Calculated properties

Q: What does G₀W₀@r2SCAN + r2SCAN relaxation energies give for gold at an interstitial site (Auᵢ) in bixbyite dysprosia (remark: a lower state may be missing; spin-orbit coupling matters here, and is left out; less sure for a partly filled d or f shell; the carriers may be the host's own; an unsure finite-size correction; a charge may not be stable; the host's gap may be too narrow; not converged with the cell's size; not checked against measurements)?
A: The ε(+3/+4) − Ev is 0.07 eV.

Q: What does ωB97X-D3(BJ) give for gaseous GeH3N(C(CH3)(NCH3))(CH3)?
A: The total dipole moment is 2.56 D.

Q: What does harmonic transition-state theory on rev-vdW-DF2 give for dissociation of adsorbed CH₃C(CH₂)CH₂ into adsorbed CH₂CCH₂ and CH₃ on Al/Cu-terminated η2-CuAl(001) (axis setting b < c < a) (remark: this method missed its lab check on barriers)?
A: The log₁₀ of the forward rate constant kf (s⁻¹) at 200 °C is -5.3, the log₁₀ of the forward rate constant kf (s⁻¹) at 300 °C is -2.1, the log₁₀ of the forward rate constant kf (s⁻¹) at 400 °C is 0.1 and the 300 °C reverse rate constant per site at unit coverages, log10(k/s⁻¹) is -3.7.

Q: What does DD-PBE0 on HSE06 geometries give for scandium on the aluminum site paired with zirconium on the aluminum site (Sc(Al)–Zr(Al)) in aluminum nitride (AlN) (charge -1, spin 1, about Cs symmetry, nucleus: N with 2 Al at 1.80 Å, 1 Zr at 2.09 Å and 1 Sc at 2.12 Å, 2.09 Å from the atom with the most spin)?
A: The isotropic ¹⁴N hfcc is -2.50 MHz, the nitrogen-14 anisotropic hyperfine parameter (A∥ − a)/2 is -0.83 MHz and the atomic spin population (Voronoi partitioning) is 0.086 electrons.

Task: estimate the r2SCAN molecular dynamics result for one impact of a neutral 35 eV Ar atom on unterminated amorphous Al₂O₃ (normal incidence, aimed at a point 0.1 Å from the middle of the widest gap between the top atoms, trajectory passing 0.60 Å from O 1.6 Å below the top and 1.78 Å from Al 1.7 Å below the top, slab at 0 K) (remark: not checked against measurements; one trajectory, not a mean; a learned potential made the glass).
Answer: kinetic energy of the reflected argon atom 2.91 eV, ratio of outgoing to incoming kinetic energy for scattered argon 8.3 %, exit angle of the scattered Ar from the surface normal 21 ° and scattering angle of reflected Ar relative to the incident direction 159 °

Q: What does binary-encounter-Bethe (BEB) theory on G0W0 levels//ωB97X-D3(BJ) give for gaseous AlMe(OiPr) (name: isopropoxo(methyl)aluminium) (remark: not checked against measurements)?
A: The electron-impact total ionization cross section (TICS) at 8 eV is 0.0788 Å², the electron-impact total ionization cross section (TICS) at 10 eV is 0.435 Å², the electron-impact total ionization cross section (TICS) at 12 eV is 1.05 Å², the electron-impact total ionization cross section (TICS) at 15 eV is 2.83 Å², the electron-impact total ionization cross section (TICS) at 20 eV is 6.77 Å² and the electron-impact total ionization cross section (TICS) at 30 eV is 12.2 Å².

Task: estimate the r2SCAN ΔSCF on r2SCAN+rVV10 geometries result for a surface Ti atom (bonded to 5 N, and to In of the adsorbate; 0.1 Å below the adsorbate-free surface's top heavy atom) beside the adsorbed product of the step InMe3 → InMe2* + Me* on clean (100)-oriented TiN surface (0.86 nm⁻² coverage) (remark: its lab check passed, but had no case like this; its calibration, in a metal, may not carry over; the product may have lower forms).
Answer: Ti 2p3/2 core-level binding energy (CLBE, Fermi-level reference, aligned to one measured peak) 454.77 eV

Q: What does LDA on r2SCAN+rVV10 geometries give for a slab model of the tetragonal ZrO₂ (101) surface (P42/nmc, free-standing, 5 cation layers) (hkl in the 3.6 × 3.6 × 5.2 Å cell setting, O → 2 F substitution at a coverage of 4 per 45 Å² on each surface) (remark: not checked against measurements; it may have no barrier to the lower form; only metastable)?
A: The surface energy per unit area (mean of both faces, relative to the crystal and free HF and H2O at 0 K) is -1.07 J m⁻², the energy with respect to the bulk monoclinic (P21/c) phase and isolated HF and H₂O molecules at 0 K is -248.2 meV per cation and the size of the vacuum-level shift from one face to the other is 0.02 eV.